With r2SCAN+rVV10, we obtain for monoclinic HfO2:S (P21/c, S on 1.56% of anion sites) (fully relaxed Hf32O63S supercell) (remark: not checked against measurements) a B_VRH of 187 GPa and a modulus of rigidity (Hill average) of 105 GPa.

Calculations on Y,P-codoped polar orthorhombic HfO2 (Pca2₁) with 6.25% Y and 6.25% P on the cation sites (relaxed lattice parameters and positions (zero stress), one Hf28Y2P2O64 SQS, no configurational averaging) with DFT (LDA) (remark: not checked against measurements) yield a B_VRH of 192 GPa and a modulus of rigidity (Hill average) of 73 GPa.